DFT results

zirconium nitride in P63/mmc, hexagonal, spin-orbit: if heavy / phonons alone in r2SCAN, at 300 K / phonon-limited electrical resistivity at 300 K (r2SCAN, including any spin-orbit correction): 30.76 μΩ·cm / r2SCAN electron mean free path at 300 K, including any spin-orbit correction: 17.4 nm
L12 ScGa3 in Pm-3m, cubic, spin-orbit: if heavy / phonons alone in r2SCAN, at 300 K / phonon-limited electrical resistivity at 300 K (r2SCAN, including any spin-orbit correction): 12.63 μΩ·cm / r2SCAN electron mean free path at 300 K, including any spin-orbit correction: 8.2 nm
IrSn in P-62m, hexagonal, spin-orbit: if heavy / the Boltzmann equation for a metal (on r2SCAN's electron-phonon coupling, with PBEsol's spin-orbit correction) / phonon-limited electrical resistivity at 300 K (r2SCAN, including any spin-orbit correction): 7.01 μΩ·cm / lowest principal resistivity ρ_min at 300 K (phonon scattering only): 2.54 μΩ·cm / resistivity anisotropy ρ_max/ρ_min: 23.07 / r2SCAN electron mean free path at 300 K, including any spin-orbit correction: 22.5 nm / electron Drude lifetime τD at T = 300 K from r2SCAN, with spin–orbit correction if any: 24.3 fs / r2SCAN resistivity of a square wire of width 8 nm at 300 K, including any spin-orbit correction: 4.4 μΩ·cm
Zr2CN in R-3m, rhombohedral, spin-orbit: if heavy / phonons alone in r2SCAN, at 300 K / phonon-limited electrical resistivity at 300 K (r2SCAN, including any spin-orbit correction): 12.76 μΩ·cm / r2SCAN electron mean free path at 300 K, including any spin-orbit correction: 8.7 nm
alpha-tantalum hemicarbide, spin-orbit: if heavy / the Boltzmann equation for a metal (on r2SCAN's electron-phonon coupling, with PBEsol's spin-orbit correction) / phonon-limited electrical resistivity at 300 K (r2SCAN, including any spin-orbit correction): 26.74 μΩ·cm / electrical resistivity due to phonon scattering at 300 K in the direction of highest conductivity (r²SCAN plus any spin-orbit coupling correction): 21.85 μΩ·cm / ratio of worst-direction to best-direction resistivity in r2SCAN, after any SOC correction: 1.38 / r2SCAN electron mean free path at 300 K, including any spin-orbit correction: 14.0 nm / electron mean free time in the Drude model at 300 K: 24.6 fs / r2SCAN resistivity of a square wire of width 8 nm at 300 K, including any spin-orbit correction: 55.1 μΩ·cm
ScZrN2 in P4/nmm, spin-orbit: if heavy / phonons alone in r2SCAN, at 300 K / phonon-limited electrical resistivity at 300 K (r2SCAN, including any spin-orbit correction): 16.97 μΩ·cm / r2SCAN electron mean free path at 300 K, including any spin-orbit correction: 8.0 nm
Ti2InC MAX phase, spin-orbit: if heavy / phonons alone in r2SCAN, at 300 K / phonon-limited electrical resistivity at 300 K (r2SCAN, including any spin-orbit correction): 11.77 μΩ·cm / r2SCAN electron mean free path at 300 K, including any spin-orbit correction: 18.3 nm
ScZr4Os5 in R-3m, spin-orbit: if heavy / the Boltzmann equation for a metal (on r2SCAN's electron-phonon coupling, with PBEsol's spin-orbit correction) / phonon-limited electrical resistivity at 300 K (r2SCAN, including any spin-orbit correction): 3.62 μΩ·cm / electrical resistivity due to phonon scattering at 300 K in the direction of highest conductivity (r²SCAN plus any spin-orbit coupling correction): 3.48 μΩ·cm / ratio of worst-direction to best-direction resistivity in r2SCAN, after any SOC correction: 1.13 / r2SCAN electron mean free path at 300 K, including any spin-orbit correction: 56.2 nm / electron mean free time in the Drude model at 300 K: 60.2 fs / r2SCAN resistivity of a square wire of width 8 nm at 300 K, including any spin-orbit correction: 26.4 μΩ·cm
Sc2Mg7N in P-3m1, spin-orbit: if heavy / phonons alone in r2SCAN, at 300 K / phonon-limited electrical resistivity at 300 K (r2SCAN, including any spin-orbit correction): 14.00 μΩ·cm / r2SCAN electron mean free path at 300 K, including any spin-orbit correction: 11.1 nm
LiNi2P2 in I4/mmm, tetragonal, spin-orbit: if heavy / phonons alone in r2SCAN, at 300 K / phonon-limited electrical resistivity at 300 K (r2SCAN, including any spin-orbit correction): 20.83 μΩ·cm / r2SCAN electron mean free path at 300 K, including any spin-orbit correction: 6.4 nm
ScHf2N3 in P63mc, spin-orbit: if heavy / the Boltzmann equation for a metal (on r2SCAN's electron-phonon coupling, with PBEsol's spin-orbit correction) / phonon-limited electrical resistivity at 300 K (r2SCAN, including any spin-orbit correction): 24.99 μΩ·cm / electrical resistivity due to phonon scattering at 300 K in the direction of highest conductivity (r²SCAN plus any spin-orbit coupling correction): 19.74 μΩ·cm / ratio of worst-direction to best-direction resistivity in r2SCAN, after any SOC correction: 1.46 / r2SCAN electron mean free path at 300 K, including any spin-orbit correction: 12.7 nm / electron Drude lifetime τD at T = 300 K from r2SCAN, with spin–orbit correction if any: 20.6 fs / r2SCAN resistivity of a square wire of width 8 nm at 300 K, including any spin-orbit correction: 43.8 μΩ·cm
Ti2AlGe3 in Amm2, orthorhombic, spin-orbit: if heavy / phonons alone in r2SCAN, at 300 K / phonon-limited electrical resistivity at 300 K (r2SCAN, including any spin-orbit correction): 23.28 μΩ·cm / r2SCAN electron mean free path at 300 K, including any spin-orbit correction: 11.0 nm
BaPdCu in P-6m2, spin-orbit: if heavy / phonons alone in r2SCAN, at 300 K (remark: relaxed again to a volume 9% larger than its try's) / phonon-limited electrical resistivity at 300 K (r2SCAN, including any spin-orbit correction): 11.86 μΩ·cm / r2SCAN electron mean free path at 300 K, including any spin-orbit correction: 16.7 nm
mitrofanovite Pt3Te4, spin-orbit: if heavy / the Boltzmann equation for a metal (on r2SCAN's electron-phonon coupling, with PBEsol's spin-orbit correction) / phonon-limited electrical resistivity at 300 K (r2SCAN, including any spin-orbit correction): 23.19 μΩ·cm / lowest principal resistivity ρ_min at 300 K (phonon scattering only): 17.54 μΩ·cm / resistivity anisotropy ρ_max/ρ_min: 3.71 / r2SCAN electron mean free path at 300 K, including any spin-orbit correction: 10.2 nm / electron Drude lifetime τD at T = 300 K from r2SCAN, with spin–orbit correction if any: 14.8 fs / r2SCAN resistivity of a square wire of width 8 nm at 300 K, including any spin-orbit correction: 35.5 μΩ·cm
Ca3AlN in Pm-3m, cubic, spin-orbit: if heavy / phonons alone in r2SCAN, at 300 K / phonon-limited electrical resistivity at 300 K (r2SCAN, including any spin-orbit correction): 27.90 μΩ·cm / r2SCAN electron mean free path at 300 K, including any spin-orbit correction: 6.3 nm
Hf3BeBN2 in R3m, rhombohedral, spin-orbit: if heavy / the Boltzmann equation for a metal (on r2SCAN's electron-phonon coupling, with PBEsol's spin-orbit correction) / phonon-limited electrical resistivity at 300 K (r2SCAN, including any spin-orbit correction): 12.48 μΩ·cm / electrical resistivity due to phonon scattering at 300 K in the direction of highest conductivity (r²SCAN plus any spin-orbit coupling correction): 12.20 μΩ·cm / ratio of worst-direction to best-direction resistivity in r2SCAN, after any SOC correction: 1.07 / r2SCAN electron mean free path at 300 K, including any spin-orbit correction: 13.8 nm / electron Drude lifetime τD at T = 300 K from r2SCAN, with spin–orbit correction if any: 15.1 fs / r2SCAN resistivity of a square wire of width 8 nm at 300 K, including any spin-orbit correction: 33.8 μΩ·cm
Sc3SbTe2 in Cmcm, orthorhombic, spin-orbit: if heavy / the Boltzmann equation for a metal (on r2SCAN's electron-phonon coupling, with PBEsol's spin-orbit correction) / phonon-limited electrical resistivity at 300 K (r2SCAN, including any spin-orbit correction): 25.55 μΩ·cm / lowest principal resistivity ρ_min at 300 K (phonon scattering only): 18.08 μΩ·cm / resistivity anisotropy ρ_max/ρ_min: 1.79 / r2SCAN electron mean free path at 300 K, including any spin-orbit correction: 8.8 nm / electron Drude lifetime τD at T = 300 K from r2SCAN, with spin–orbit correction if any: 19.0 fs / r2SCAN resistivity of a square wire of width 8 nm at 300 K, including any spin-orbit correction: 33.4 μΩ·cm
dititanium oxide in Pbcn, orthorhombic, spin-orbit: if heavy / phonons alone in r2SCAN, at 300 K / phonon-limited electrical resistivity at 300 K (r2SCAN, including any spin-orbit correction): 41.60 μΩ·cm / r2SCAN electron mean free path at 300 K, including any spin-orbit correction: 6.6 nm
WC-type molybdenum phosphide, spin-orbit: if heavy / phonons alone in r2SCAN, at 300 K / phonon-limited electrical resistivity at 300 K (r2SCAN, including any spin-orbit correction): 11.12 μΩ·cm / r2SCAN electron mean free path at 300 K, including any spin-orbit correction: 10.7 nm
Pd3Zn in P4/mmm, spin-orbit: if heavy / phonons alone in r2SCAN, at 300 K / phonon-limited electrical resistivity at 300 K (r2SCAN, including any spin-orbit correction): 4.41 μΩ·cm / r2SCAN electron mean free path at 300 K, including any spin-orbit correction: 26.0 nm
AlB2-type yttrium diboride in P6/mmm, hexagonal, spin-orbit: if heavy / phonons alone in r2SCAN, at 300 K / phonon-limited electrical resistivity at 300 K (r2SCAN, including any spin-orbit correction): 14.57 μΩ·cm / r2SCAN electron mean free path at 300 K, including any spin-orbit correction: 9.7 nm
LaZn2Al2 in I4/mmm, tetragonal, spin-orbit: if heavy / phonons alone in r2SCAN, at 300 K / phonon-limited electrical resistivity at 300 K (r2SCAN, including any spin-orbit correction): 13.80 μΩ·cm / electron mean free path λ (300 K): 13.4 nm
ScMg3Al4B16 in P6/mmm, spin-orbit: if heavy / phonons alone in r2SCAN, at 300 K / phonon-limited electrical resistivity at 300 K (r2SCAN, including any spin-orbit correction): 6.39 μΩ·cm / r2SCAN electron mean free path at 300 K, including any spin-orbit correction: 40.6 nm
Sc3SiSe2 in P-3m1, trigonal, spin-orbit: if heavy / phonons alone in r2SCAN, at 300 K / phonon-limited electrical resistivity at 300 K (r2SCAN, including any spin-orbit correction): 28.00 μΩ·cm / r2SCAN electron mean free path at 300 K, including any spin-orbit correction: 7.2 nm